Relaxed structures from a DFT study of these cases:
- an O vacancy with added S near the interface of amorphous HfO2 on amorphous SiO2
- an O vacancy near the interface of amorphous HfO2 on amorphous SiO2

They can include metastable forms and reference structures, such as a clean host or a free molecule. Learned potentials proposed many of the starting structures, and made any amorphous part.

A periodic cell (Hf40O149SSi35, charge +2), relaxed in r2SCAN:
225
Lattice="11 0 0 0 11 0 0 0 24.3671" pbc="T T T"
Hf 8.086 7.312 0.137
Si 8.074 2.293 0.203
O 7.075 3.601 0.171
Hf 3.273 10.656 0.266
O 0.84 8.562 0.505
O 1.23 3.223 0.575
O 7.112 1.136 0.911
Hf 4.399 7.54 0.908
O 9.396 2.744 1.076
Hf 10.668 4.613 1.133
O 8.789 5.668 1.278
O 6.316 7.991 1.31
Hf 10.823 10.162 1.256
O 1.575 0.187 1.375
O 9.096 8.618 1.47
Hf 7.363 10.002 1.527
O 3.987 0.772 1.875
O 3.392 9.166 1.923
O 9.184 0.123 2.02
Hf 2.292 2.09 2.061
O 0.596 5.956 2.346
O 4.26 3.23 2.355
Hf 5.747 1.833 2.537
O 3.47 6.625 2.457
O 7.472 2.867 2.911
Hf 7.864 4.854 2.918
O 5.892 10.705 2.878
O 0.283 9.061 3.013
O 0.356 1.72 3.069
Hf 9.362 1.874 3.114
O 9.847 4.132 3.219
Hf 1.763 7.627 3.224
O 1.894 3.72 3.315
O 5.923 5.377 3.387
O 7.735 9.246 3.414
Hf 3.868 4.86 3.51
Hf 3.75 10.421 3.515
Hf 9.454 8.261 3.567
O 8.295 6.593 3.949
O 2.724 1.103 4.023
Hf 0.366 5.061 4.331
O 8.346 0.601 4.433
O 5.588 1.61 4.516
O 2.842 8.752 4.508
O 2.246 6.017 4.6
O 10.973 7.101 4.628
Hf 6.757 10.229 4.862
Hf 1.176 2.055 4.998
O 7.551 4.407 5.246
Hf 6.616 6.305 5.245
O 4.753 10.249 5.213
O 9.996 2.408 5.269
O 3.934 3.862 5.299
O 6.237 8.277 5.354
O 9.356 8.931 5.547
O 0.344 0.229 5.607
O 4.63 6.29 5.634
O 1.288 3.933 5.766
Hf 4.47 2.043 6.077
O 10.128 5.274 6.094
Hf 9.301 0.484 6.189
Hf 4.282 8.388 6.16
Hf 8.892 3.719 6.467
Hf 2.822 5.244 6.501
Hf 9.99 7.286 6.526
O 2.465 1.659 6.622
O 7.44 10.689 6.763
O 7.899 6.636 6.926
O 3.006 9.732 7.117
Hf 1.112 10.188 7.11
O 0.652 8.208 7.248
O 8.381 1.931 7.252
O 5.785 2.851 7.419
O 4.933 0.548 7.458
O 3.318 7.011 7.551
O 3.273 3.817 7.946
O 1.232 5.626 7.879
O 10.202 10.634 7.869
O 5.185 8.778 7.956
O 0.143 2.947 8.088
Hf 6.76 1.025 8.215
O 8.743 4.281 8.515
Hf 1.952 2.266 8.558
O 5.753 5.571 8.745
O 1.772 0.24 8.75
Hf 7.755 6.117 8.856
O 9.775 6.707 8.86
Hf 1.79 7.379 8.909
Hf 3.901 10.512 8.877
Hf 4.916 3.771 9.099
Hf 10.883 4.656 9.082
Hf 4.852 7.456 9.387
O 3.79 1.735 9.532
O 3.168 8.722 9.591
O 8.524 0.977 9.699
O 6.038 10.654 9.66
O 6.951 7.685 9.797
O 0.467 8.937 9.766
Hf 10.184 10.718 9.833
O 6.357 2.571 9.878
O 3.331 6.215 10.064
O 1.526 3.606 10.286
O 0.82 6.18 10.41
Hf 8.239 2.82 10.507
O 10.027 3.696 10.747
Hf 10.337 7.656 10.733
O 9.013 9.252 10.662
O 0.148 1.007 10.877
O 7.685 5.098 10.914
Hf 6.979 9.457 10.952
O 4.109 3.856 11.069
O 5.056 8.495 11.252
O 3.785 10.782 11.282
Hf 2.534 5.143 11.514
Hf 4.155 1.832 11.555
S 8.835 5.852 11.823
Hf 0.357 2.678 11.866
Si 4.058 9.442 12.157
O 7.394 10.801 12.293
O 8.162 2.296 12.366
O 2.391 2.041 12.462
O 0.048 7.607 12.527
O 5.637 1.714 12.789
O 2.786 8.752 12.893
Si 7.156 1.201 13.046
O 0.883 4.404 13.01
O 7.06 8.126 13.003
O 3.367 5.921 13.136
O 5.064 9.815 13.411
Si 8.096 6.986 13.535
O 0.238 1.905 13.718
Si 1.762 1.462 13.911
O 1.907 10.891 13.921
Si 10.883 7.543 14.124
Si 5.994 8.734 14.172
O 9.502 4.158 14.339
O 9.276 7.754 14.305
Si 2.17 9.366 14.291
Si 0.107 4.566 14.482
O 7.489 5.855 14.484
Si 4.211 6.055 14.504
O 5.186 7.386 14.507
O 7.444 1.003 14.617
O 4.987 4.631 14.718
O 0.282 6.146 14.773
O 0.784 8.701 14.755
O 2.702 2.149 14.989
Si 8.297 4.686 15.312
O 6.957 9.46 15.251
O 3.2 9.282 15.52
O 0.639 3.846 15.816
Si 7.646 10.887 15.756
O 7.12 3.722 15.881
O 3.364 6.264 15.882
Si 5.502 3.875 16.074
O 9.208 10.885 16.217
O 4.85 2.409 16.343
Si 3.301 1.968 16.484
O 9.124 5.312 16.531
O 0.253 1.435 16.868
O 2.975 0.474 16.97
Si 3.318 9.907 17.012
O 6.899 0.301 17.115
Si 0.817 2.952 17.151
O 4.978 4.772 17.333
Si 4.102 6.149 17.332
O 2.414 2.924 17.441
Si 9.954 0.646 17.458
O 4.825 9.864 17.475
O 5.193 7.323 17.564
O 2.44 9.028 18.028
Si 8.881 5.689 18.074
O 9.088 1.808 18.228
O 7.553 6.539 18.161
Si 6.146 10.366 18.178
O 0.067 3.494 18.482
O 3.005 6.406 18.491
O 10.145 6.555 18.546
Si 6.393 7.498 18.634
O 6.952 9.017 18.573
O 10.307 10.553 18.603
O 8.636 4.341 18.922
Si 9.617 3.08 19.099
Si 2.579 7.85 19.137
O 5.892 0.221 19.51
O 1.147 7.692 19.795
Si 10.625 7.238 19.917
O 5.93 7.077 20.13
Si 9.833 10.179 20.112
O 3.644 8.314 20.287
O 9.772 8.573 20.268
O 8.371 10.775 20.439
Si 6.942 0.475 20.701
O 9.636 2.772 20.701
O 7.127 2.063 20.864
O 10.459 6.128 21.095
O 10.903 10.837 21.148
Si 4.742 7.479 21.152
Si 8.329 2.787 21.661
O 3.977 6.181 21.738
O 6.285 10.891 22.049
O 7.833 4.262 22.099
O 5.437 8.388 22.329
Si 0.434 0.252 22.602
O 0.997 1.789 22.609
Si 10.718 6.513 22.644
O 1.095 7.425 22.551
O 2.629 4.021 22.797
O 5.23 4.128 22.765
Si 3.904 5.056 22.914
O 1.743 10.204 22.955
O 8.563 1.965 23.059
Si 6.129 9.667 23.054
Si 6.71 4.555 23.238
O 9.493 7.392 23.18
Si 1.974 2.726 23.52
Si 1.647 8.576 23.493
O 10.895 5.276 23.676
O 6.766 6.092 23.66
O 7.524 9.302 23.821
O 10.439 10.911 23.803
O 3.225 8.538 23.858
O 3.067 1.704 24.166
O 3.945 5.855 24.317
O 5.232 10.175 24.326

A periodic cell (Hf40O149SSi35, charge +3, net moment 1 μB), relaxed in r2SCAN:
225
Lattice="11 0 0 0 11 0 0 0 24.3671" pbc="T T T"
Hf 8.15 7.408 0.004
O 5.27 10.179 0
Si 8.05 2.348 0.249
O 7.12 3.737 0.282
Hf 3.294 10.688 0.265
O 0.826 8.632 0.438
O 1.285 3.228 0.557
O 7.061 1.217 0.939
Hf 4.422 7.567 0.904
O 9.38 2.799 1.102
Hf 10.753 4.634 1.086
O 8.905 5.755 1.13
Hf 10.825 10.22 1.237
O 6.345 8.003 1.263
O 1.609 0.209 1.381
O 9.108 8.665 1.385
Hf 7.327 10.021 1.482
O 3.986 0.798 1.905
O 3.39 9.166 1.937
O 9.141 0.148 1.978
Hf 2.289 2.107 2.072
O 0.641 5.954 2.32
O 4.227 3.263 2.424
O 3.516 6.63 2.475
Hf 5.726 1.862 2.576
Hf 7.894 4.864 2.623
O 5.891 10.703 2.877
O 7.462 2.912 2.976
O 0.273 9.04 2.952
O 0.318 1.656 3.057
Hf 9.326 1.875 3.122
O 9.808 4.175 3.172
Hf 1.776 7.627 3.215
O 7.713 9.175 3.326
O 1.773 3.656 3.362
O 5.997 5.307 3.388
Hf 9.444 8.207 3.442
Hf 3.744 10.416 3.516
Hf 3.942 4.926 3.596
O 8.302 6.472 3.858
O 2.742 1.109 4.098
Hf 0.341 5.046 4.311
O 8.323 0.568 4.414
O 5.561 1.589 4.527
O 2.8 8.76 4.527
O 2.224 5.989 4.599
O 10.973 7.106 4.555
Hf 6.768 10.133 4.808
Hf 1.128 2.06 4.966
Hf 6.676 6.218 5.199
O 4.763 10.181 5.191
O 9.935 2.394 5.263
O 3.833 3.788 5.32
O 6.245 8.206 5.358
O 9.333 8.936 5.391
O 4.634 6.207 5.499
O 0.279 0.223 5.569
O 1.214 3.91 5.807
O 7.404 4.418 5.765
Hf 4.361 1.95 6.026
O 10.099 5.309 6.045
Hf 4.289 8.326 6.139
Hf 9.262 0.469 6.176
Hf 10.024 7.351 6.404
Hf 2.768 5.179 6.513
Hf 8.973 3.704 6.6
O 2.33 1.571 6.679
O 7.402 10.689 6.696
O 8.039 6.821 6.938
Hf 1.107 10.227 7.06
O 2.967 9.679 7.188
O 0.639 8.222 7.25
O 4.83 0.472 7.389
O 5.691 2.749 7.369
O 3.268 6.976 7.429
O 8.48 1.88 7.455
O 10.127 10.436 7.793
O 1.209 5.609 7.933
O 5.197 8.68 7.926
O 3.277 3.801 8.001
Hf 6.66 0.965 8.123
O 0.059 3.015 8.149
Hf 1.885 2.304 8.557
O 8.764 4.318 8.595
O 1.452 0.265 8.834
O 5.851 5.556 8.816
Hf 7.823 6.197 8.787
Hf 1.86 7.375 8.861
Hf 3.883 10.491 8.906
Hf 5.032 3.723 9.063
O 9.806 6.649 9.147
Hf 10.868 4.721 9.213
O 3.712 1.649 9.511
Hf 4.97 7.484 9.473
O 8.294 0.352 9.647
O 3.255 8.666 9.627
O 5.847 10.709 9.573
O 6.601 2.546 9.717
O 7.082 7.813 9.704
Hf 10.357 10.596 9.728
O 0.615 8.889 9.829
O 3.446 6.176 10.006
Hf 8.551 2.395 10.251
O 1.453 3.589 10.341
O 0.964 6.188 10.485
O 10.491 1.349 10.64
Hf 7.21 9.69 10.666
O 9.242 9.223 10.784
O 9.882 3.858 10.872
Hf 10.508 7.642 10.886
O 4.134 3.77 10.99
O 7.582 5.597 11.182
O 5.245 8.583 11.241
O 3.736 10.738 11.272
Hf 2.623 5.131 11.439
Hf 4.054 1.77 11.541
Hf 0.244 2.761 11.924
S 8.798 5.991 12.023
O 8.136 2.187 12.14
Si 4.168 9.435 12.146
O 7.291 10.738 12.268
O 2.246 1.961 12.383
O 5.598 1.72 12.697
O 0.11 7.542 12.713
Si 7.113 1.19 12.946
O 2.909 8.7 12.889
O 0.798 4.373 13.082
O 3.377 5.899 13.079
O 7.2 8.172 13.156
O 5.088 9.879 13.426
O 0.128 1.749 13.642
Si 1.67 1.367 13.859
Si 8.184 7.121 13.857
O 1.908 10.807 13.868
Si 6.016 8.787 14.164
O 9.436 4.247 14.314
Si 10.995 7.53 14.316
Si 2.321 9.322 14.297
Si 4.235 6.087 14.439
O 5.181 7.423 14.404
O 7.435 1.035 14.521
Si 0.06 4.563 14.554
O 5.029 4.675 14.648
O 9.415 7.845 14.578
O 7.533 5.99 14.768
O 2.59 2.122 14.911
O 0.316 6.103 14.944
O 0.998 8.623 14.885
O 6.904 9.521 15.305
Si 8.281 4.679 15.409
O 3.38 9.337 15.506
Si 7.574 10.977 15.734
O 0.513 3.715 15.823
O 3.383 6.296 15.814
O 7.09 3.69 15.861
Si 5.473 3.893 16.012
O 4.778 2.442 16.214
O 9.115 10.97 16.256
Si 3.244 1.981 16.396
O 9.174 5.112 16.657
O 2.97 0.489 16.902
O 0.225 1.382 16.963
Si 3.336 9.934 17.016
O 6.759 0.414 17.051
Si 0.775 2.906 17.195
O 4.963 4.79 17.274
Si 4.126 6.19 17.266
O 2.384 2.927 17.386
Si 9.883 0.653 17.522
O 5.238 7.354 17.462
O 4.759 9.891 17.688
O 2.389 9.034 17.949
Si 8.885 5.665 18.142
O 7.563 6.534 18.106
Si 6.159 10.427 18.171
O 9.058 1.834 18.315
O 3.04 6.451 18.431
O 7.022 9.072 18.441
O 0.068 3.485 18.533
O 10.133 6.584 18.544
Si 6.432 7.56 18.538
O 10.196 10.522 18.634
O 8.655 4.377 19.083
Si 2.58 7.883 19.08
Si 9.627 3.093 19.185
O 5.982 0.256 19.525
O 1.157 7.718 19.749
Si 10.648 7.25 19.908
O 5.957 7.191 20.047
O 3.631 8.34 20.246
Si 9.819 10.167 20.171
O 9.787 8.56 20.327
O 8.378 10.757 20.595
Si 6.967 0.521 20.753
O 9.683 2.769 20.787
O 7.167 2.112 20.882
O 10.552 6.107 21.065
Si 4.765 7.534 21.087
O 10.94 10.848 21.139
Si 8.354 2.818 21.71
O 4.072 6.199 21.695
O 6.22 10.998 22.085
O 7.888 4.298 22.166
O 5.435 8.459 22.272
O 1.188 7.45 22.511
Si 0.487 0.298 22.576
O 1.064 1.83 22.571
Si 10.825 6.521 22.6
O 2.692 4.049 22.78
O 5.283 4.15 22.808
Si 3.958 5.096 22.889
O 1.794 10.253 22.932
Si 6.113 9.722 23.029
O 8.513 1.993 23.115
O 9.589 7.408 23.103
Si 6.747 4.622 23.272
Si 2.045 2.748 23.493
Si 1.682 8.625 23.459
O 0.015 5.298 23.644
O 6.784 6.169 23.636
O 10.495 0 23.792
O 7.537 9.36 23.751
O 3.252 8.588 23.866
O 3.123 1.716 24.151
O 3.966 5.909 24.286

A periodic cell (Hf40O149SSi35, charge +1, net moment 1 μB), relaxed in r2SCAN:
225
Lattice="11 0 0 0 11 0 0 0 24.3671" pbc="T T T"
O 7.067 3.647 0.136
Hf 8.09 7.331 0.139
Si 8.047 2.334 0.216
Hf 3.308 10.71 0.263
O 0.839 8.617 0.48
O 1.252 3.256 0.57
O 7.086 1.191 0.934
Hf 4.392 7.577 0.926
O 9.373 2.781 1.084
Hf 10.666 4.621 1.144
Hf 10.836 10.223 1.244
O 1.595 0.228 1.306
O 8.783 5.724 1.344
O 6.313 7.992 1.285
O 9.098 8.666 1.425
Hf 7.339 10.047 1.505
O 3.999 0.817 1.879
O 3.402 9.211 1.918
O 9.158 0.134 1.98
Hf 2.289 2.108 2.07
O 0.64 5.934 2.32
O 4.248 3.281 2.418
O 3.472 6.663 2.474
Hf 5.723 1.884 2.641
O 7.457 2.914 2.942
O 5.873 10.746 2.904
O 0.331 1.671 3.013
Hf 7.898 4.892 3.019
O 0.277 9.09 2.973
Hf 9.35 1.877 3.103
O 9.866 4.14 3.223
Hf 1.729 7.635 3.24
O 1.841 3.668 3.368
O 7.676 9.209 3.351
O 5.95 5.397 3.463
Hf 9.427 8.268 3.476
Hf 3.738 10.439 3.525
Hf 3.913 4.936 3.58
O 2.638 1.048 3.956
O 8.303 6.625 4.066
Hf 0.414 5.041 4.335
O 8.288 0.587 4.376
O 10.964 7.117 4.527
O 2.79 8.774 4.522
O 5.482 1.656 4.605
O 2.241 6.013 4.617
Hf 6.716 10.174 4.838
Hf 1.182 2.022 4.993
O 10.048 2.336 5.188
O 4.722 10.216 5.229
O 3.96 3.885 5.317
O 7.628 4.41 5.309
Hf 6.604 6.278 5.369
O 6.198 8.24 5.355
O 9.364 9.008 5.402
O 4.579 6.302 5.579
O 0.366 0.187 5.659
O 1.321 3.904 5.8
O 10.182 5.297 6.035
Hf 9.293 0.349 6.098
Hf 4.214 8.378 6.148
Hf 4.522 2.168 6.274
Hf 9.932 7.302 6.388
Hf 9.028 3.638 6.464
O 2.505 1.652 6.611
Hf 2.834 5.19 6.571
O 7.393 10.625 6.702
O 7.973 6.718 6.938
O 8.447 1.829 7.164
O 0.588 8.061 7.232
Hf 0.974 10.088 7.176
O 2.919 9.779 7.281
O 4.979 0.565 7.505
O 5.999 2.862 7.541
O 3.202 7.045 7.455
O 9.935 10.295 7.761
O 3.472 3.718 7.935
O 5.171 8.707 7.927
O 0.071 3.001 8.009
O 1.298 5.506 8.006
Hf 6.855 0.941 8.2
O 5.687 5.745 8.316
O 8.85 4.291 8.369
Hf 1.889 2.261 8.483
O 1.035 0.403 8.696
Hf 7.735 5.995 8.832
Hf 1.799 7.341 8.91
Hf 4.079 10.396 8.926
Hf 10.826 4.629 9.141
O 9.742 6.584 9.084
Hf 5.194 3.887 9.164
Hf 4.903 7.394 9.394
O 3.435 1.352 9.487
O 8.497 1.031 9.643
O 3.221 8.637 9.64
O 6.156 10.421 9.568
O 0.491 8.888 9.712
Hf 10.192 10.755 9.723
O 6.984 7.518 9.912
O 6.026 2.132 10.043
O 3.415 6.108 9.995
O 6.974 4.501 10.105
O 1.415 3.543 10.263
O 0.882 6.181 10.503
Hf 8.015 2.801 10.588
O 9.065 9.253 10.656
O 9.851 3.675 10.811
Hf 10.389 7.664 10.799
O 4.05 3.753 10.926
Hf 7.062 9.377 10.988
O 10.895 0.906 11.107
O 5.146 8.384 11.325
O 3.934 10.668 11.259
Hf 4.202 1.75 11.393
Hf 2.528 5.066 11.446
Hf 0.287 2.635 11.854
S 8.655 5.993 12.009
Si 4.167 9.372 12.19
O 7.296 10.872 12.21
O 2.391 2.011 12.346
O 7.912 2.388 12.467
O 0.161 7.806 12.581
O 5.442 1.644 12.899
O 0.881 4.406 12.967
O 3.397 5.86 13.047
O 2.89 8.732 12.955
Si 6.983 1.192 13.081
O 7.227 8.24 13.137
O 5.138 9.812 13.448
O 0.304 1.915 13.733
Si 1.845 1.492 13.832
Si 8.271 7.149 13.758
O 2.051 10.923 13.948
Si 0.036 7.653 14.17
Si 6.03 8.727 14.225
O 9.509 4.324 14.274
Si 2.331 9.408 14.34
Si 0.15 4.627 14.435
Si 4.242 6.036 14.403
O 5.222 7.353 14.393
O 9.46 7.935 14.486
O 7.355 0.924 14.626
O 5.058 4.643 14.644
O 0.379 6.197 14.732
O 7.618 6.092 14.769
O 2.755 2.237 14.91
O 0.979 8.731 14.878
Si 8.357 4.76 15.368
O 6.912 9.416 15.397
O 3.391 9.329 15.558
O 7.166 3.763 15.838
O 0.61 3.868 15.777
O 3.398 6.273 15.782
Si 7.579 10.883 15.817
Si 5.545 3.913 16.02
O 4.877 2.463 16.317
O 9.137 10.927 16.28
Si 3.321 2.029 16.409
O 9.242 5.177 16.633
O 3.013 0.529 16.896
O 0.226 1.464 16.866
Si 3.331 9.965 17.05
O 6.794 0.337 17.143
Si 0.806 2.981 17.115
Si 4.146 6.21 17.23
O 5.017 4.832 17.264
O 2.409 2.957 17.377
O 5.253 7.378 17.437
Si 9.935 0.686 17.484
O 4.731 9.893 17.768
O 2.351 9.083 17.978
Si 8.912 5.687 18.122
O 7.573 6.534 18.095
O 9.091 1.849 18.278
Si 6.142 10.391 18.261
O 3.052 6.487 18.386
O 0.083 3.525 18.467
O 6.995 9.038 18.54
O 10.141 6.606 18.573
Si 6.42 7.521 18.554
O 10.309 10.586 18.614
O 8.668 4.382 19.034
Si 9.656 3.113 19.14
Si 2.585 7.898 19.073
O 5.96 0.235 19.602
O 1.192 7.658 19.783
Si 10.661 7.26 19.941
O 5.913 7.098 20.037
Si 9.885 10.216 20.138
O 3.654 8.366 20.215
O 9.846 8.613 20.306
O 8.424 10.785 20.513
O 9.718 2.794 20.741
Si 7.015 0.523 20.77
O 7.209 2.113 20.86
O 10.484 6.149 21.112
Si 4.753 7.538 21.084
O 10.976 10.897 21.128
Si 8.397 2.83 21.686
O 3.993 6.255 21.714
O 7.889 4.307 22.093
O 6.343 10.997 22.133
O 5.463 8.485 22.221
Si 0.484 0.301 22.596
O 1.042 1.839 22.603
O 1.113 7.457 22.555
O 5.257 4.192 22.696
Si 10.734 6.545 22.663
O 2.657 4.079 22.789
Si 3.933 5.119 22.886
O 1.784 10.245 22.936
Si 6.151 9.704 23.046
O 8.579 1.999 23.081
Si 6.733 4.599 23.202
O 9.506 7.423 23.183
Si 2.016 2.777 23.52
Si 1.669 8.621 23.486
O 6.792 6.139 23.602
O 10.891 5.303 23.69
O 7.536 9.311 23.806
O 10.467 10.955 23.773
O 3.246 8.575 23.851
O 3.119 1.754 24.143
O 3.983 5.901 24.296
O 5.266 10.175 24.341

A periodic cell (Hf40O149SSi35, charge +4, net moment 2 μB), relaxed in r2SCAN:
225
Lattice="11 0 0 0 11 0 0 0 24.3671" pbc="T T T"
O 5.262 10.168 0.007
Si 8.012 2.355 0.244
Hf 3.287 10.688 0.242
O 7.096 3.755 0.298
O 0.793 8.644 0.431
O 1.273 3.234 0.609
O 7.026 1.23 0.944
Hf 4.416 7.584 0.886
O 9.344 2.81 1.104
Hf 10.715 4.634 1.051
O 8.899 5.76 1.128
Hf 10.805 10.227 1.245
O 6.335 8.013 1.275
O 1.611 0.195 1.364
O 9.097 8.667 1.393
Hf 7.299 10.021 1.48
O 3.977 0.798 1.903
O 3.379 9.167 1.938
O 9.096 0.141 1.976
Hf 2.265 2.05 2.08
O 0.64 5.902 2.33
O 4.156 3.281 2.464
O 3.512 6.642 2.475
Hf 5.687 1.878 2.584
Hf 7.886 4.853 2.606
O 5.884 10.722 2.892
O 0.268 1.572 3.022
O 7.425 2.913 2.987
O 0.271 9.034 2.956
Hf 9.286 1.857 3.11
O 9.777 4.155 3.179
Hf 1.78 7.631 3.232
O 7.698 9.171 3.336
O 6.011 5.336 3.39
Hf 9.435 8.215 3.446
O 1.642 3.557 3.538
Hf 3.754 10.402 3.511
Hf 4.006 4.983 3.603
O 8.318 6.465 3.858
O 2.662 1.039 4.041
Hf 0.292 5.053 4.281
O 8.304 0.569 4.43
O 5.479 1.613 4.533
O 2.817 8.738 4.537
O 2.226 5.967 4.606
O 10.972 7.106 4.556
Hf 6.766 10.132 4.816
Hf 1.071 1.937 4.955
Hf 6.725 6.231 5.216
O 4.77 10.17 5.192
O 9.956 2.361 5.265
O 3.83 3.827 5.311
O 6.275 8.21 5.402
O 9.335 8.924 5.414
O 4.655 6.225 5.504
O 0.266 0.131 5.56
O 7.423 4.41 5.74
O 1.26 3.89 5.771
Hf 4.368 2.018 6.088
O 10.151 5.263 6.057
Hf 9.257 0.417 6.189
Hf 4.323 8.354 6.162
Hf 10.05 7.339 6.415
Hf 2.86 5.248 6.523
Hf 8.971 3.672 6.601
O 2.326 1.559 6.651
O 7.403 10.669 6.712
O 8.067 6.787 6.928
Hf 1.122 10.204 7.087
O 0.674 8.201 7.247
O 2.985 9.68 7.196
O 4.843 0.492 7.395
O 5.747 2.767 7.382
O 8.505 1.853 7.452
O 3.367 6.982 7.495
O 10.137 10.412 7.81
O 3.324 3.771 7.948
O 1.269 5.61 7.89
O 0.129 3.059 8.02
O 5.215 8.739 7.954
Hf 6.679 0.962 8.137
Hf 1.913 2.292 8.558
O 8.791 4.306 8.573
O 1.458 0.273 8.839
O 5.864 5.553 8.803
Hf 7.841 6.184 8.795
Hf 1.883 7.369 8.886
Hf 3.92 10.483 8.918
Hf 5.051 3.723 9.085
O 9.839 6.642 9.099
Hf 10.893 4.716 9.177
O 3.737 1.659 9.509
Hf 4.981 7.48 9.461
O 3.262 8.666 9.637
O 5.87 10.726 9.593
O 8.31 0.349 9.66
O 6.615 2.55 9.732
O 7.098 7.806 9.689
Hf 10.359 10.591 9.744
O 0.623 8.878 9.822
O 3.459 6.174 10.023
Hf 8.556 2.386 10.29
O 1.464 3.577 10.296
O 0.973 6.17 10.455
O 10.503 1.362 10.619
Hf 7.217 9.679 10.691
O 9.909 3.858 10.832
O 9.251 9.209 10.793
Hf 10.514 7.628 10.877
O 4.142 3.77 10.995
O 7.599 5.574 11.145
O 5.258 8.585 11.225
O 3.75 10.738 11.261
Hf 4.071 1.766 11.55
Hf 2.633 5.126 11.456
Hf 0.265 2.764 11.917
S 8.802 5.978 12.004
Si 4.178 9.432 12.139
O 8.156 2.198 12.172
O 7.316 10.752 12.272
O 2.257 1.976 12.373
O 5.614 1.724 12.701
O 0.141 7.51 12.688
O 2.919 8.697 12.874
Si 7.126 1.194 12.969
O 0.805 4.379 13.067
O 3.385 5.901 13.08
O 7.2 8.175 13.137
O 5.101 9.88 13.412
O 0.138 1.747 13.623
Si 8.182 7.121 13.837
O 1.929 10.812 13.834
Si 1.681 1.37 13.852
Si 6.022 8.788 14.164
O 9.443 4.262 14.301
Si 0.01 7.525 14.294
Si 2.328 9.327 14.28
Si 4.242 6.089 14.446
O 5.188 7.426 14.4
O 7.439 1.036 14.54
O 9.427 7.841 14.531
Si 0.067 4.568 14.55
O 5.033 4.677 14.648
O 7.534 5.993 14.751
O 2.597 2.127 14.902
O 0.335 6.106 14.936
O 0.995 8.637 14.852
O 6.916 9.517 15.3
Si 8.285 4.687 15.403
O 3.381 9.34 15.491
Si 7.584 10.971 15.748
O 0.512 3.71 15.813
O 3.383 6.299 15.812
O 7.095 3.699 15.858
Si 5.476 3.895 16.015
O 4.783 2.442 16.21
O 9.125 10.966 16.262
Si 3.248 1.984 16.392
O 9.179 5.131 16.646
O 2.965 0.49 16.888
O 0.228 1.385 16.966
Si 3.335 9.935 17.004
O 6.769 0.406 17.064
Si 0.777 2.909 17.195
O 4.959 4.79 17.273
Si 4.116 6.187 17.271
O 2.386 2.932 17.378
Si 9.886 0.659 17.528
O 5.22 7.356 17.476
O 4.759 9.894 17.67
O 2.388 9.032 17.933
Si 8.88 5.679 18.133
O 7.545 6.529 18.095
Si 6.153 10.423 18.177
O 9.059 1.843 18.315
O 3.021 6.447 18.43
O 0.069 3.492 18.531
O 10.115 6.616 18.533
Si 6.421 7.555 18.545
O 7.011 9.068 18.457
O 10.193 10.534 18.648
O 8.66 4.391 19.075
Si 2.571 7.885 19.07
Si 9.626 3.104 19.182
O 5.961 0.254 19.529
O 1.147 7.739 19.744
Si 10.638 7.271 19.898
O 5.952 7.182 20.057
O 3.625 8.34 20.238
Si 9.804 10.182 20.18
O 9.781 8.576 20.345
O 8.358 10.768 20.601
Si 6.946 0.531 20.753
O 9.664 2.783 20.787
O 7.142 2.123 20.882
O 10.544 6.117 21.047
Si 4.753 7.534 21.083
O 10.914 10.874 21.158
Si 8.331 2.831 21.703
O 4.052 6.207 21.703
O 6.201 0.007 22.091
O 7.868 4.309 22.175
O 5.418 8.459 22.279
O 1.177 7.456 22.51
Si 0.463 0.321 22.591
O 1.039 1.853 22.608
Si 10.817 6.521 22.58
O 2.669 4.065 22.811
O 5.262 4.159 22.82
Si 3.939 5.108 22.896
O 1.773 10.271 22.938
Si 6.103 9.723 23.022
O 8.482 2.005 23.114
O 9.581 7.398 23.104
Si 6.726 4.635 23.277
Si 2.026 2.766 23.523
Si 1.655 8.638 23.455
O 0.007 5.291 23.623
O 6.765 6.181 23.652
O 10.477 0.022 23.815
O 7.526 9.365 23.751
O 3.227 8.604 23.864
O 3.103 1.732 24.182
O 3.953 5.921 24.295
Hf 8.142 7.421 24.363
